DFT results

## Sr3Mg2CdZn3Sb6 (space group Cm)
r2SCAN meta-GGA results
magnetic moment: 0.0 μ_B/atom

## BiP (space group No. 160)
r²SCAN+rVV10 results
magnetic moment: 0.0 μ_B/atom

## cubic NiP$_2$
r2SCAN meta-GGA results
magnetic moment: 0.0 μ_B/atom

## K6Mg3As4S12 (space group P-43m)
HSE06 hybrid DFT results
magnetic moment: 0.0 μ_B/atom

## Pt2MoO4 (space group R-3m)
r2SCAN meta-GGA results
magnetic moment: 0.0 μ_B/atom

## Mo$_2$Si$_2$O$_7$ (space group No. 12)
r²SCANh results
magnetic moment: 0.0 μ_B/atom

## Bi$_2$La (space group No. 12)
r²SCAN+rVV10 results
magnetic moment: 0.0 μ_B/atom

## Ti$_2$NaBrCl$_8$ (space group No. 15)
r²SCAN+U+rVV10 results
magnetic moment: 0.0 μ_B/atom

## Nb$_2$HgO$_6$ (space group No. 60)
r2SCAN meta-GGA results
magnetic moment: 0.0 μ_B/atom

## ZnWN2 (space group R3m)
HSE06 hybrid DFT results
magnetic moment: 0.0 μ_B/atom

## WV$_4$TiSi$_2$ (space group No. 6)
r2SCAN meta-GGA results
magnetic moment: 0.0 μ_B/atom

## HgIn2Se4 (space group P-42m)
r²SCAN+rVV10 results
magnetic moment: 0.0 μ_B/atom

## AlIn$_3$Li$_4$Ge$_4$ (space group No. 215)
r²SCAN+rVV10 results
magnetic moment: 0.0 μ_B/atom

## Si$_{11}$As$_4$ (space group No. 216)
r²SCANh results
magnetic moment: 0.0 μ_B/atom

## Ta2Co21B6 (space group Fm-3m)
r2SCAN meta-GGA results
magnetic moment: 0.9 μ_B/atom

## NiSi$_3$P$_4$ (space group No. 26)
r2SCAN meta-GGA results
magnetic moment: 0.0 μ_B/atom

## Ni$_4$SiTe$_2$ (space group No. 166)
r2SCAN meta-GGA results
magnetic moment: 0.0 μ_B/atom

## FePaC$_2$ (space group No. 129)
r2SCAN meta-GGA results
magnetic moment: 0.0 μ_B/atom

## Sn$_4$Cu$_3$BaO$_{12}$ (space group No. 204)
r²SCAN+U results
magnetic moment: 0.1 μ_B/atom

## Al$_{15}$Co$_{17}$ (space group No. 123)
r2SCAN meta-GGA results
magnetic moment: 0.0 μ_B/atom

## NbTeCl$_3$OF$_4$ (space group No. 8)
r²SCAN+rVV10 results
magnetic moment: 0.0 μ_B/atom

## NbW2B3 (space group Cmcm)
r²SCAN+D4 results
magnetic moment: 0.0 μ_B/atom

## Ga$_2$AuAgS$_4$ (space group No. 55)
r²SCANh results
magnetic moment: 0.0 μ_B/atom

## Zr$_4$O$_5$N$_2$ (space group No. 15)
r2SCAN meta-GGA results
magnetic moment: 0.0 μ_B/atom